[DFT (PBEsol)] Sn2PtSrSi [I4mm]: wavenumber of the lowest-lying optical phonon at the Brillouin zone centre (negative if imaginary) = 82.41 cm-1
[r2SCAN meta-GGA] NiTaSi [F-43m], (001) biaxial strain, ε = -1%: DOS near EF (about ±0.2 eV) = 0.687 states/eV per atom, mean Fermi velocity ⟨vF⟩ = 4.021 10⁵ m/s, intraband plasma frequency ωp (isotropic average) = 4.753 eV, ħω_p,ab = 4.804 eV, c-axis Drude plasma frequency = 4.647 eV, direction-averaged resistivity scaling figure of merit (ρ0λ) = 9.457 10⁻¹⁶ Ω m²
[LAK] Au2ZrHf [P4mm]: average volume per atom = 21 A^3/atom
[MACE-MPA-0 (machine-learned potential)] AlNi2Mg [P63/mmc] (remark: without LO-TO splitting): maximum zone-center phonon frequency (no LO-TO splitting) = 330 cm-1